rev-vdW-DF2 gives AlI on the (111) surface of copper (remark: this method missed its lab check on binding energies) a harmonic Gibbs free energy of adsorption at 10 Pa and 200 °C of -1.00 eV, a harmonic Gibbs free energy of adsorption at 10 Pa and 300 °C of -0.76 eV and a harmonic Gibbs free energy of adsorption at 10 Pa and 400 °C of -0.52 eV.
optB88-vdW//rev-vdW-DF2 gives the Si-terminated C49-TiSi2(021) slab (cell edges a < c < b) with adsorbed Si2H6 (remark: the same calculation in rev-vdW-DF2 missed its lab check on binding energies) a harmonic Gibbs free energy of adsorption at 10 Pa and 200 °C of 0.77 eV, a harmonic Gibbs free energy of adsorption at 10 Pa and 300 °C of 1.00 eV and a harmonic Gibbs free energy of adsorption at 10 Pa and 400 °C of 1.23 eV.
RPBE//rev-vdW-DF2 predicts that RuO4 on the (0001) surface of ruthenium (remark: the same calculation in rev-vdW-DF2 missed its lab check on binding energies; some starts fell apart, so it may be short-lived) has a harmonic Gibbs free energy of adsorption at 10 Pa and 200 °C of -1.65 eV, a harmonic Gibbs free energy of adsorption at 10 Pa and 300 °C of -1.40 eV and a harmonic Gibbs free energy of adsorption at 10 Pa and 400 °C of -1.16 eV.
r2SCAN+rVV10//rev-vdW-DF2 gives MoO2I/MoSi2(10-11) (hexagonal phase, Si termination) (remark: the same calculation in rev-vdW-DF2 missed its lab check on binding energies) a harmonic Gibbs free energy of adsorption at 10 Pa and 200 °C of -3.72 eV, a harmonic Gibbs free energy of adsorption at 10 Pa and 300 °C of -3.41 eV and a harmonic Gibbs free energy of adsorption at 10 Pa and 400 °C of -3.11 eV.
RPBE//rev-vdW-DF2 predicts that atomic Cl adsorbed on Al/Sc-terminated Al3Sc(111) (remark: the same calculation in rev-vdW-DF2 missed its lab check on binding energies) has a harmonic Gibbs free energy of adsorption at 10 Pa and 200 °C of -2.55 eV, a harmonic Gibbs free energy of adsorption at 10 Pa and 300 °C of -2.35 eV and a harmonic Gibbs free energy of adsorption at 10 Pa and 400 °C of -2.15 eV.
optB88-vdW//rev-vdW-DF2 gives MoCl4 on the (111) surface of molybdenum (remark: the same calculation in rev-vdW-DF2 missed its lab check on binding energies; some starts fell apart, so it may be short-lived) a harmonic Gibbs free energy of adsorption at 10 Pa and 200 °C of -4.23 eV, a harmonic Gibbs free energy of adsorption at 10 Pa and 300 °C of -3.95 eV and a harmonic Gibbs free energy of adsorption at 10 Pa and 400 °C of -3.66 eV.
rev-vdW-DF2 predicts that c-C(CH2)CHCHCHCH/Rh(111) (remark: this method missed its lab check on binding energies) has a harmonic Gibbs free energy of adsorption at 10 Pa and 200 °C of -2.28 eV, a harmonic Gibbs free energy of adsorption at 10 Pa and 300 °C of -1.99 eV and a harmonic Gibbs free energy of adsorption at 10 Pa and 400 °C of -1.70 eV.
RPBE//rev-vdW-DF2 gives the AlI3 adsorbate on the Al/Co-terminated CoAl(110) facet (remark: the same calculation in rev-vdW-DF2 missed its lab check on binding energies; an adsorbate has partly split) a harmonic Gibbs free energy of adsorption at 10 Pa and 200 °C of -0.71 eV, a harmonic Gibbs free energy of adsorption at 10 Pa and 300 °C of -0.43 eV and a harmonic Gibbs free energy of adsorption at 10 Pa and 400 °C of -0.16 eV.